Computed values

Ir2HfGa (P4/mmm, No. 123) by r2SCAN => nearest-neighbour Ir–Ga distance 2.75 angstrom, nearest-neighbour Ir–Hf distance 2.75 angstrom
LiCaPuCl6 (P-31c, No. 163) by r2SCAN+rVV10 shifted to the HSE06 gap => refractive index in the long-wavelength limit 1.69, ε_∞ 2.87, refractive index at a wavelength of 589 nm 1.71, Δn(λ → ∞) 0.025, birefringence at 589 nm 0.027, constringence 52
KNdW2O8 (C2/m, No. 12) by r2SCAN => single-crystal elastic constant C46 0.7 GPa
La2MgZrO (P4/mmm, No. 123) by r2SCAN => free-carrier plasma energy without interband screening 2.80 eV, first (lowest) plasmon energy 9.11 eV, total solar absorptance of an opaque surface 42 %, VLT (10 nm film) 21 %, spectral width of the hyperbolic regime 0.00 eV, mean ε2 over 800–2500 nm (interband only, no Drude term) 31
Gd4N2Se3 (C2/m, No. 12) by r2SCAN => valence-band hole effective mass at an angle of 7° to the reciprocal axis c* 0.44 m₀, hole eff. mass (b direction) 1.5 m₀, m_h* (7° from a) 3.6 m₀
TaSe3 (Pmmn, No. 59) by r2SCAN+rVV10 => CIELAB lightness L* 65, CIELAB a* 1, CIE b* -1, C* (CIELAB color) 1
La8Ge3PTe4 (R-3m) by r2SCAN+rVV10 => average Bader volume of La 24.1 Å3, average Bader volume of Ge 37.4 Å3, average Bader volume of P 34.9 Å3, average Bader volume of Te 43.1 Å3
CsK2Cd2Cl7 (I4/mmm, No. 139) by r2SCAN+rVV10 => Cl 3p PDOS per atom integrated over occupied states 5.7, band center ε_3p − E_VBM of occupied Cl states -1.16 eV
RbAg5Se3 (P4/nbm, No. 125) by r2SCAN => nearest-neighbour Ag–Se distance 2.67 angstrom, nearest-neighbour Rb–Se distance 3.61 angstrom
Au14ZnSn (P4/mmm) by r2SCAN => ε_2 at 0.5 eV excluding the intraband (Drude) term 121, ε_2 at 0.75 eV excluding the intraband (Drude) term 43, ε_2 at 1 eV excluding the intraband (Drude) term 21, ε_2 at 1.25 eV excluding the intraband (Drude) term 12, ε_2 at 1.5 eV excluding the intraband (Drude) term 7.1, ε_2 at 2 eV excluding the intraband (Drude) term 6.6
Ba4As2Se (Fd-3m, No. 227) by r2SCAN + SOC => hole-band spin splitting 0.00 meV, linear-in-k valence-band spin-splitting parameter 0.00 eV Å, spin-splitting energy ΔE (CB) 0.00 meV, SOC-induced spin-splitting parameter α (conduction band) 0.00 eV Å
Ca2Pd4AgGa3 (P-4m2, No. 115) by r2SCAN => Pd 4d PDOS per atom integrated over occupied states 9.4, band center ε_4d − E_F of occupied Pd states -3.32 eV, Ag 4d PDOS per atom integrated over occupied states 9.8, band center ε_4d − E_F of occupied Ag states -4.99 eV, Ga 4s PDOS per atom integrated over occupied states 1.4, band center ε_4s − E_F of occupied Ga states -6.49 eV
LaPt2B2C (I4/mmm, No. 139) by r2SCAN (remark: metallic, and in good metals electrons carry most of the heat) => Wiedemann–Franz electronic thermal conductivity at room temperature 23 W/(m·K), B/G ratio 2.51, v_l 5.17 km s⁻¹, shear wave velocity 2.64 km s⁻¹, average acoustic velocity 2.95 km s⁻¹, Debye characteristic temperature 369 K, κ_ph,min 1.0 W/(m·K)
MgAg2Al (Fm-3m, No. 225) by r2SCAN (remark: metallic, and in good metals electrons carry most of the heat) => B/G ratio 2.37, v_l 4.67 km s⁻¹, shear wave velocity 2.43 km s⁻¹, average acoustic velocity 2.72 km s⁻¹, Debye characteristic temperature 316 K, κ_ph,min 0.81 W/(m·K)
TlAgGeSe3 (P21/m, No. 11) by r2SCAN+rVV10 => Bader partial charge averaged over Tl sites 0.56 e, Bader partial charge averaged over Ag sites 0.34 e, Bader partial charge averaged over Ge sites 0.99 e, Bader partial charge averaged over Se sites -0.63 e
RbCaTiF6 (Imma, No. 74) by r2SCAN+U => magnetic moment 0.11 μ_B/atom
Mn2CrAl (Fm-3m, No. 225) by r2SCAN => ε_2 at 0.5 eV excluding the intraband (Drude) term 30, ε_2 at 0.75 eV excluding the intraband (Drude) term 20, ε_2 at 1 eV excluding the intraband (Drude) term 15, ε_2 at 1.25 eV excluding the intraband (Drude) term 28, ε_2 at 1.5 eV excluding the intraband (Drude) term 27, ε_2 at 2 eV excluding the intraband (Drude) term 10
Fe2Am2O3Se2 (I4/mmm) by r2SCAN => N(E_F) including spin-orbit coupling 0.82 per eV per atom
La4Rh2Pd (I-42d, No. 122) by r2SCAN => mean ε2 over 800–2500 nm (interband only, no Drude term) 42
Mn6CoNi (P4/mmm, No. 123) by r2SCAN => nearest-neighbour Mn–Co distance 2.60 angstrom, closest Mn–Mn contact distance 2.60 angstrom, nearest-neighbour Mn–Ni distance 2.60 angstrom
CeCoAl (C2/m) by r2SCAN => single-crystal elastic constant C11 108 GPa, single-crystal elastic constant C12 54.6 GPa, single-crystal elastic constant C13 57.0 GPa, single-crystal elastic constant C22 158 GPa, single-crystal elastic constant C23 55.3 GPa, single-crystal elastic constant C33 228 GPa
Ba2Cu2Al (Immm, No. 71) by r2SCAN => (ρλ)_max (worst transport axis) 25.5 ×10⁻¹⁶ Ω m²
VFeP (P21/m, No. 11) by r2SCAN => V/N 11.5 A^3/atom
La7NiRh4 (Cm, No. 8) by r2SCAN => average Bader volume of La 25.6 Å3, average Bader volume of Ni 26.3 Å3, average Bader volume of Rh 31.2 Å3